Computed values

According to r2SCAN ΔSCF on r2SCAN+rVV10 geometries, a B atom (in BCl2; bonded to 2 Cl, and to F of the surface) of reacted BCl3 (split into BCl2F (with F from the slab, with no bond to the surface) and Cl (on Si)) on Si(100)-(2×1) with the dangling bond of every dimer atom saturated by one F (at a coverage of 0.85/nm²) (remark: its lab check passed, but had no case like this; other products may be lower; less sure, as electrons probably drifted into a level that the hole pulls down) has a B 1s binding energy (referenced to the vacuum level of the adsorbate-free surface, calibrated to one measured line) of 199.94 eV.